Simulation summary

We ran r2SCAN-D4//ωB97X-D3(BJ) on dissociative ionization of gas-phase SnF4(NH3) by electron impact to give SnF3(NH3)⁺ + F + 2e⁻ (remark: not checked against measurements) and found that its 0 K thermochemical limit for the reaction is 12.59 eV. When the gas-phase dissociative ionization e⁻ + GeF4(SMe2) → GeF3(SMe2)⁺ + F + 2 e⁻ is calculated with B2GP-PLYP-D3(BJ)//ωB97X-D3(BJ) (remark: not checked against measurements), the 0 K thermochemical limit for the reaction is 11.76 eV. We ran CCSD(T)//ωB97X-D3(BJ) on the gas-phase dissociative ionization e⁻ + SiMe(OEt) → Si(OEt) + CH3⁺ + 2 e⁻ (remark: not checked against measurements) and found that its 0 K thermochemical limit for the reaction is 12.94 eV. When the gas-phase ion-pair formation e⁻ + ZnMe(OH) → Zn(OH)⁻ + CH3⁺ + e⁻ is calculated with CCSD(T)//ωB97X-D3(BJ) (remark: not checked against measurements), the 0 K thermochemical limit for the reaction is 11.57 eV. When the dissociative attachment of a free electron to H2O2 (gas phase, products HO2⁻ and H) (parent molecule: hydrogen peroxide) is calculated with B2GP-PLYP-D3(BJ)//ωB97X-D3(BJ) (remark: not checked against measurements), the 0 K thermochemical limit for the reaction is 2.58 eV. When the gas-phase dissociative ionization e⁻ + AlMe2(tBu) → AlMe(tBu) + CH3⁺ + 2 e⁻ is calculated with CCSD(T)//ωB97X-D3(BJ) (remark: not checked against measurements), the 0 K thermochemical limit for the reaction is 13.31 eV. We ran B2GP-PLYP-D3(BJ)//ωB97X-D3(BJ) on the gas-phase dissociative ionization e⁻ + HfCl(OMe) → Hf(OMe)⁺ + Cl + 2 e⁻ (remark: not checked against measurements; the spin-orbit correction may lower a closed shell slightly too much) and found that its 0 K thermochemical limit for the reaction is 11.32 eV. We ran PBE0-D3(BJ)//ωB97X-D3(BJ) on the gas-phase dissociative ionization e⁻ + ZnH(OSiMe3) → ZnH + OSiMe3⁺ (rearranged) + 2 e⁻ (remark: not checked against measurements) and found that its 0 K thermochemical limit for the reaction is 10.42 eV. We ran PBE0-D3(BJ)//ωB97X-D3(BJ) on the electron-induced dipolar dissociation of gaseous TaO2H into O⁻ and Ta(O)H⁺ (remark: not checked against measurements; a ground state's spin is unsure) and found that its 0 K thermochemical limit for the reaction is 13.48 eV. When the gas-phase dissociative electron attachment e⁻ + ZrF4(SMe2) → ZrF3(SMe2) + F⁻ is calculated with r2SCAN-D4//ωB97X-D3(BJ) (remark: not checked against measurements), the 0 K thermochemical limit for the reaction is 3.41 eV. When the reaction Nb(SH)2(g) + e⁻ → Nb(SH)⁺(g) + SH(g) + 2e⁻ is calculated with ωB97M-V//ωB97X-D3(BJ) (remark: not checked against measurements), the 0 K thermochemical limit for the reaction is 10.60 eV. We ran r2SCAN-D4//ωB97X-D3(BJ) on the gas-phase dissociative electron attachment e⁻ + WOF4(OMe2) → WOF4⁻ + Me2O (remark: not checked against measurements) and found that its 0 K thermochemical limit for the reaction is -1.17 eV. When the dissociative attachment of a free electron to MoH2F4 (gas phase, products MoHF4⁻ and H) is calculated with r2SCAN-D4//ωB97X-D3(BJ) (remark: not checked against measurements), the 0 K thermochemical limit for the reaction is -1.17 eV. We ran PBE0-D3(BJ)//ωB97X-D3(BJ) on the gas-phase dissociative ionization e⁻ + SiHMe2Cl → SiHMeCl⁺ + CH3 + 2 e⁻ (remark: not checked against measurements) and found that its 0 K thermochemical limit for the reaction is 11.09 eV. When the reaction Rh(OAc)2(g) + e⁻ → Rh(OAc)⁺(g) + OAc(g) + 2e⁻ is calculated with PBE0-D3(BJ)//ωB97X-D3(BJ) (remark: not checked against measurements), the 0 K thermochemical limit for the reaction is 11.75 eV. We ran ωB97M-V//ωB97X-D3(BJ) on the dissociative attachment of a free electron to Ge(SiCl3)Cl3 (gas phase, products Ge(SiCl3)Cl2⁻ and Cl) (remark: not checked against measurements) and found that its 0 K thermochemical limit for the reaction is 0.10 eV.